{"compound": "pristine surface of amorphous HfO₂", "system": "surface Hf atom (bonded to 5 O, and to O of the adsorbate; 1.7 Å below the adsorbate-free surface's top heavy atom) beside reacted acetic acid (split into C2H3O2 (on Hf) and H (on O)), coverage 0.84 per nm²", "method": "HSE06 ΔSCF on r²SCAN+rVV10 geometries", "remark": "its lab check passed, but had no case like this; one small patch, and a learned potential made the glass; other products may be lower; less sure for a transition metal in a compound", "XPS chemical shift of Hf 4f7/2 from the substrate component [eV]": 0.27}
{"compound": "a 5-atom In cluster on Rh(111)", "system": "unreacted with the surface", "method": "PBEsol", "remark": "the same calculation in r2SCAN+rVV10 missed its lab check", "E(heaped or upright) − E(flat-lying) [eV]": 1.09}
{"compound": "amorphous SiO₂ bearing 4.1 OH groups per square nanometer", "system": "W atom (in Cl4W; bonded to 4 Cl, and to 2 O of the surface) of the adsorbed product of the step O-H* + O-WCl5* → (O)2WCl4* + HCl (earlier: WCl6 binds at O-H and loses Cl as HCl), coverage 0.69 per nm²", "method": "HSE06 ΔSCF on r²SCAN+rVV10 geometries", "remark": "its lab check passed, but had no case like this; one small patch, and a learned potential made the glass; the surface is metastable, as it has a lower form; its calibration, in a metal, may not carry over; the product may have lower forms; less sure, as electrons probably drifted into a level that the hole pulls down; functionals disagree widely; less sure for a transition metal in a compound", "W 4f7/2 BE (vs. E_vac of the adsorbate-free surface, one-point calibration to experiment) [eV]": 42.85}
{"compound": "Si(111), with one OH on each top Si atom", "system": "C atom (in CH3; bonded to 3 H, and to Si of the surface) of reacted InMe3 (split into C2H7InO (with OH from the slab, with no bond to the surface) and CH3 (on Si)), coverage 0.87 per nm²", "method": "PBEsol ΔSCF on r²SCAN+rVV10 geometries", "remark": "not checked against measurements; an idealized termination; other products may be lower", "C 1s binding energy shift with respect to C bound to 3 H and one In in gaseous trimethylindium [eV]": -1.05}
{"compound": "hydroxyl-covered (0001) face of alpha-Al₂O₃ with 15.3 bridged OH groups/nm²", "system": "band of the Al-O stretch of OH bonded to two Al (the higher in wavenumber of 2 such; one mode per cell) at the reacting site after the step O-SiMe3* + TiCl4 → O-TiCl3* + SiMe3Cl (earlier: SiMe3(NMe2) binds at O-H and loses NMe2 as HNMe2), 1.4 nm² cell", "method": "r²SCAN+rVV10", "remark": "such values missed their lab check in r2SCAN+rVV10; the product may have lower forms; less sure, as it couples to atoms that were held", "harmonic vibrational frequency [cm^-1]": 693}
{"compound": "amorphous InGaZnO_x (In/Ga/Zn molar ratio 1/4/1)", "system": "Ga atom (bonded to 5 O; 3.24 Å from the defect) at an O vacancy holding one H (charge +1; as H on metal; the missing O was bonded to 1 In, 1 Ga and 1 Zn; nearest metals Ga at 1.9 Å, In at 2.1 Å, Zn at 2.2 Å, Ga at 3.5 Å and Zn at 3.6 Å)", "method": "HSE06 on r²SCAN geometries", "remark": "such values missed their lab check; a learned potential made the glass", "nuclear quadrupole coupling constant C_Q of ⁷¹Ga [MHz]": -11.2}
{"compound": "tetragonal tantalum nitride (Ta₄N₃)", "space_group": "I4/mmm, #139", "system": "sodium hopping between interstitial positions, vacancy-ordered rock-salt structure", "method": "optB86b-vdW on r²SCAN geometries", "remark": "not checked against measurements", "migration barrier within the (001) plane [eV]": 2.35, "migration barrier in all three dimensions [eV]": 2.87, "highest saddle-point energy along the Na diffusion path relative to bulk Na [eV]": 10.84}
{"compound": "amorphous InGaZnO_x (In/Ga/Zn molar ratio 1/2/1)", "system": "O atom (neighbours Ga at 1.85 Å (which has 4 O), In at 2.12 Å (5 O), In at 2.12 Å (4 O); 3.14 Å from the defect) at an O vacancy holding one H (charge +1; as H on metal; the missing O was bonded to 2 In and 1 Ga; nearest metals Ga at 1.9 Å, In at 2.3 Å, In at 2.3 Å, Zn at 3.0 Å and In at 3.7 Å)", "method": "HSE06 ΔSCF on r²SCAN geometries", "remark": "not checked against measurements; a learned potential made the glass; without the cell's charged background, about 0.2 eV higher per unit of positive charge", "O 1s core-level shift (CLS) from the mean O binding energy in the pristine film [eV]": 0.07}
{"compound": "HfSiO4", "space_group": "I41/amd", "system": "Sb on Hf's site, charge 0, spin 1/2, about D2d symmetry, nucleus: Sb with 8 O at 2.15 to 2.32 Å, part of the defect and with the most spin", "method": "DD-PBE0 on HSE06 geometries", "remark": "this charge is never the stable one", "CQ(¹²¹Sb) [MHz]": -54.4, "Voronoi spin population of the atom [electrons]": 0.356}
{"compound": "Ge adatom on Co(0001)", "method": "transition-state theory on r²SCAN+rVV10", "remark": "this method missed its lab check on barriers; the prefactor is assumed, and may be tenfold off; only a scale, as the barrier is under 3 kT", "single-path hopping rate in the most favorable direction at 250 °C [s⁻¹]": 8.1e+11, "single-path hopping rate in the most favorable direction at 400 °C [s⁻¹]": 1.9e+12}
{"compound": "wurtzite ZnO with 33.3% Mn on the cation sublattice", "system": "stress-free, one quasi-random Zn32Mn16O48 cell", "method": "r2SCAN", "remark": "the same calculation in HSE06 missed its lab check; an electronic state is unsure", "computed band gap (counting any defect levels) [eV]": 0.0}
{"compound": "beta-Si3N4", "space_group": "P63/m", "system": "interstitial H next to interstitial H, net spin 1 μB at charge -1 and 0 μB at charge -2, in a metastable form at charge -2", "method": "DD-r²SCAN", "remark": "one charge is never the lowest (negative U); a lower electronic state was found; the pair isn't bound at some charges; such values missed their lab check", "PL FWHM (0 K, hole capture, initial charge -2) [eV]": 0.83}